tetragonal Sn4NiPd in P4/mmm, (101) surface, film 11.0 angstroms in thickness by DFT-PBEsol → calculated Eg 0.0 eV
hexagonal Ir3Mo in P6_3/mmc, substitutional cobalt on the molybdenum site (Co_Mo), 25% Co-doped by optB88-vdW → density of states N(E) averaged over approximately EF ± 0.4 eV 0.804 states/eV per atom, spin polarization P close to the Fermi level -3.19 %, total magnetic moment per cell 3.287 μB, maximum site-projected spin moment 1.855 μB
monoclinic InSiTe3 in C2/m, free-standing 2D crystal, 1-layer slab by rVV10 → E_vac − E_CBM 4.6 eV
tetragonal Au5Hf3 in P4/mmm by AM05 → density of states N(E) averaged over approximately EF ± 0.4 eV 0.534 states/eV per atom
trigonal Cd5MgSe2Te4 in P3m1, substitutional arsenic on the tellurium site (As_Te) (site 3 of 4), sublattice concentration 1/12 by hybrid DFT (HSE06) → calculated largest eigenvalue gap in the neighborhood of the Fermi level 1.155 eV, calculated E_gap (HOMO-LUMO) 0.000 eV
Sc2Te3 in R-3, (11-20) surface, 3.5 Å film by EV93 → calculated Eg 1.0 eV
Y2NBi, (100) slab, about 11 Å thick, orientation given in the ordered crystal's axes, with aluminum in place of the outermost yttrium by DFT-PBEsol → calculated Eg 0.0 eV
triclinic Sn13Co2 in P-1, substitutional lead on the tin site (Pb_Sn) (site 1 of 7), sublattice concentration 1/26 by HSEsol → density of states N(E) averaged over approximately EF ± 0.4 eV 0.317 states/eV per atom
orthorhombic Ga3NAsSb in Imm2, (100) surface, film 3.7 angstroms in thickness by DFT (LDA) → density of states N(E) averaged over approximately EF ± 0.2 eV 0.156 states/eV per atom
tetragonal La6CaTe8 in I4/mmm, neutral missing tellurium atom (v_Te) (5-fold site), simulation box of 30 atoms by DFT (r2SCAN) → average outward displacement of the defect's nearest neighbors -0.007 angstrom, max. displacement of host atoms 0.145 angstrom
cubic Al4Au7PtHf4 in F-43m, distant pair by revTPSS → density of states N(E) averaged over approximately EF ± 0.4 eV 0.309 states/eV per atom
hexagonal BaSi4O9 in P-6c2, substitutional germanium on the oxygen site (Ge_O) (2-fold site), sublattice concentration 1/18 by optB86b-vdW → calculated largest eigenvalue gap in the neighborhood of the Fermi level 1.642 eV, calculated E_gap (HOMO-LUMO) 1.642 eV